α-cristobalite SiO2(101) surface with 4.9 single silanol groups per nm², loss peak (mostly the bend of OH bonded to Al and Si) in the infrared difference spectrum (after less before, reacting groups only, field normal to the surface, 20 cm-1 line width) of the step Al-O-H* + HfCl4 → Al-O-HfCl3* + HCl (earlier: AlMe3 monomer binds at O-H and loses Me as CH4, then H2O replaces the grafted group's Me with OH, releasing CH4 (twice)), cell covering 1.6 square nanometres; r2SCAN+rVV10 (remark: not checked against measurements; the product may have lower forms); infrared (IR) absorption intensity lost per simulation cell, as for one line of the same height: 200 km/mol